First-principles data

crystal	symmetry	functional	lowest optical phonon frequency at Γ (imaginary shown as negative) [cm-1]
In2PBr	Pmn21, #31	PET-OMAD-S (machine-learned potential)	34.48
Al5P4As	R3m	PET-OMat-S (machine-learned potential)	61.53
TiW4	R-3m, #166	EAM (force field)	136.6
Ti2AuCu	P4mm, #99	PET-OMAD-S (machine-learned potential)	133.7
LiInS2	R3m, #160	PBEsol	90.68
Sr2F3Cl	R3m, #160	PET-MAD-S 1.6 (machine-learned potential)	67.40
LaNiZnSi	Cmmm, #65	PBE	59.26
TiSiC2	P63mc, #186	PBE	101.6
CuGaS2	Pmn21	PET-MAD-S 1.6 (machine-learned potential)	61.84
TiNbSi4	F222, #22	PET-OMAD-S (machine-learned potential)	177.8
CoNiB	Ima2, #46	PET-OMat-S (machine-learned potential)	150.0
TiCrH	Amm2, #38	PBEsol	178.5
In2GaAl2As5	R3m, #160	PET-OMAD-S+D3(BJ) (machine-learned potential)	30.80
Ti2TaAl3	Pmmm	MACE-MPA-0 (machine-learned potential)	67.02
Hf2TiSnS8	Cm	PET-MAD-S 1.6+D3(BJ) (machine-learned potential)	43.92
Nb3Mo4	C2/m, #12	PET-MAD-S 1.6 (machine-learned potential)	91.12
Au6Cu	R-3m, #166	PET-MAD-S 1.6 (machine-learned potential)	22.79
Hf2ZrS6	C2/m, #12	MACE-MPA-0+D3(BJ) (machine-learned potential)	49.11
BiSbSeTe2	P21/m	MACE-MPA-0+D3(BJ) (machine-learned potential)	44.89
ordered Ta0.25Nb0.75O2	Cmmm, #65	MACE-MPA-0 (machine-learned potential)	41.56
W2MoSi6	C222, #21	SevenNet-l3i5 (machine-learned potential)	92.19
KO4Br	I41/a, #88	PBEsol	69.16
TaW2Mo2	C2/m, #12	EAM (force field)	99.65
LiYAlSi2	Imm2	PET-OMat-S (machine-learned potential)	101.1